formula & case & method & remark & isotropic hyperfine parameter a(⁶⁹Ga) [MHz] & axial hyperfine coupling constant b of ⁶⁹Ga (with A∥ = a + 2b) [MHz] \\
\hline
gallium nitride (GaN) & Si_{Ga}-Mn_{Ga} associate, charge 0, spin 5/2, about Cs symmetry, nucleus: Ga with 4 N at 1.90 to 1.96 Å, 3.19 Å from the atom with the most spin, mean of 2 alike & PBEsol on HSE06 geometries & the isotropic part lacks core polarization & 12.0 & 0.64 \\